Computed values

compound, symmetry, case, theory, length of the most stretched Nb–Al bond at 12.5% tensile strain [Å], length of the most stretched Nb–Al bond at 15% tensile strain [Å]
niobium trialuminide, "I4/mmm, no. 139", "TiAl3-type (D022) structure, pulled in tension along [001] under a constant hydrostatic tension of 2 GPa, other stresses allowed to relax, stress and strain zeroed at the hydrostatic state", DFT (r2SCAN), 3.085, 3.126